{"formula": "amorphous In-Ga-Zn oxide (In:Ga:Zn = 2:3:1)", "case": "O atom (bonded to 1 In and 2 Ga; 2.54 Å from the defect) at interstitial H (charge -1; as a hydroxyl; nearest metals Ga at 2.5 Å, In at 2.7 Å, Ga at 2.9 Å, In at 2.9 Å and Ga at 3.1 Å)", "xc": "LAK on r2SCAN geometries", "remark": "such values missed their lab check; a learned potential made the glass; metals trap two of the electrons, and in HSE06 such forms are almost never as stable as charge +1", "NQCC C_Q for ¹⁷O [MHz]": 3.91}